According to r2SCAN shifted to the HSE06 gap, BiMoO8PRb2 (space group #73) has a refractive index along the a axis at 589 nm of 1.84, a b-axis refractive index at 589 nm of 1.87 and a refractive index at 589 nm for light polarized along c of 1.85. According to r2SCAN+rVV10 shifted to the HSE06 gap, Ba4In2S5Se2 (space group #127) has a real part of the refractive index at 589 nm with the electric field perpendicular to c of 2.42 and a refractive index at 589 nm for light polarized along c of 2.52. At the r2SCAN shifted to the HSE06 gap level, Ca3Mn3N5 (space group P-1) shows a n(589 nm) at 59° from the b axis of 1.89, a refractive index at 589 nm for light polarized at 30° to a of 3.05 and a refractive index (589 nm, 28° from c) of 3.56. According to r2SCAN+U shifted to the HSE06 gap, nickel manganite (space group #1) has a n(589 nm) at 32° from the b axis of 2.64, a refractive index at 589 nm for light polarized at 14° to a of 2.69 and a refractive index (589 nm, 21° from c) of 2.77.